Calculated properties

At the PBE level, an orthorhombic NiFeB2(100) slab [Pmn2_1] (6.1 Å film) (remark: doubtful) shows a mean nearest-neighbour (NN) spacing of 1.926 Å, a vertical distance between the film's topmost and bottommost nuclei of 4.659 Å and a shortest interatomic distance of 1.787 Å. At the PET-MAD-S 1.6 (machine-learned potential) level, the (110) surface of HfSiTe4 [Cmc21] (7.6 Å film) shows a γ_surf of 0.61 J/m2. According to r2SCAN, Mg substituting for Ca in Ca2SiCO6 [R32] (1 in 8) has a cell length a of 5.177 Å, a c lattice constant of 16.47 Å, an average distance from the impurity site to the 6 nearest atoms of 2.168 Å and a ΔV/V (per-atom volumes) of -3.156 %. According to PET-OMat-S (machine-learned potential), a Sn-on-Si substitution in cubic CoVSi [F-43m] (1 in 8) has a substitution energy E_sub of 1.66 eV. According to PBE, a neutral missing Cu atom in tetragonal CuZrSiAs [P4/nmm] (32-atom cell) has an electronic DOS in a window of about ±0.4 eV centered on the Fermi energy of 0.190 states/eV per atom. At the r2SCAN level, an orthorhombic MoW(010) slab [Imma] (4.4 Å film) shows an electronic DOS in a window of about ±0.2 eV centered on the Fermi energy of 0.977 states/eV per atom. According to LDA, a tetragonal WAs(110) slab [I4_1md] (7.1 Å film) has a mean nearest-neighbour (NN) spacing of 2.474 Å, a vertical distance between the film's topmost and bottommost nuclei of 6.136 Å and a shortest interatomic distance of 2.407 Å. According to r2SCAN+rVV10, VNbO4 [I41md] has a calculated E_gap of 0.35 eV. At the PBE level, orthorhombic ZrHfSi2 [Pmc2_1] shows a cell length a of 3.798 Å, a unit cell dimension b of 5.285 Å, a c lattice constant of 6.958 Å, a mass density of 7.750 g/cm^3, a mean nearest-neighbour (NN) spacing of 2.601 Å and a shortest interatomic distance of 2.476 Å. According to r2SCAN, a trigonal GeSi4C(11-20) slab [P3m1] (7.2 Å film) has an E_vac − EF of 4.88 eV. According to PBEsol, a freestanding sheet of monoclinic SnTaTe4 [P2/m] (1 layer) (remark: doubtful: it includes the strain energy of another functional's geometry) has a ΔHf of -0.17 eV/atom. At the PBE level, a hexagonal close-packed palladium(0001) slab (13.9 Å film) shows an E_vac − EF of 5.29 eV. When Pd (Fm-3m) is measured, the work function is 5.1 eV (approximate value, as contact metal). According to SevenNet-l3i5 (machine-learned potential), orthorhombic SnGePI [Pmn2_1] (remark: doubtful: it includes the strain energy of another functional's geometry) has a ΔHf of -0.17 eV/atom. At the r2SCAN level, F substituting for O (3-fold site) in gamma-HMnO2 [P21/c] (1 in 16) shows a calculated largest Eg near the Fermi energy of 0.677 eV and a calculated E_LUMO − E_HOMO of 0.000 eV. According to r2SCAN, the (001) surface of CrB [Cmcm] (14.5 Å film) (remark: doubtful) has an electronic DOS in a window of about ±0.2 eV centered on the Fermi energy of 0.540 states/eV per atom, a near-EF spin polarization of 8.89 % and a highest spin magnetic moment among all atomic sites of 1.945 μ_B. At the PBE level, a (110) slab of tetragonal HfSiO4 (hafnium(IV) silicate) [I4_1/amd] (7.0 Å film) shows a calculated E_gap of 4.26 eV. When bulk HfSiO4 (amorphous) is measured, the band gap is 6.0 eV. According to PBE, Si substituting for P in InAlPSb [Pmm2] (1 in 8) has a calculated E_LUMO − E_HOMO of 0.000 eV. According to PBEsol, a neutral Al-on-Sb antisite defect (site 6 of 6) in monoclinic Al5GaSb6 [Pm] (24-atom cell) has an average outward breathing displacement of the defect's nearest neighbours of -0.053 Å and a maximum displacement of a host atom from its unrelaxed position of 0.071 Å. According to PBE+D3(BJ), a Bi-on-Se substitution in trigonal Mo2S3Se [P3m1] (1 in 4) has a cell length a of 3.183 Å, a c lattice constant of 12.43 Å, an average distance from the impurity site to the 3 nearest atoms of 2.871 Å and a ΔV/V (per-atom volumes) of 1.853 %. At the PBE+D4 level, the (110) surface of AlSb [F-43m] (17.4 Å film) (remark: doubtful: it includes the strain energy of another functional's geometry) shows a γ_surf of 0.76 J/m2. At the WC level, a ZrGa2-type Al2Ti(010) slab (6.0 Å film) shows an E_vac − EF of 4.31 eV. According to HSE06@PBE, monoclinic CdZnTe2 [Pm] has a calculated E_gap of 1.71 eV. According to r2SCAN, a neutral Gd-on-Y antisite defect in rhombohedral YGdSb2 [R-3m] (28-atom cell, from the pure elements) (remark: doubtful: it includes the strain energy of another functional's geometry) has an E_form of 0.15 eV. At the r2SCAN level, orthorhombic Cd2Mg5Se7 [Immm] shows a ΔHf of -1.21 eV/atom.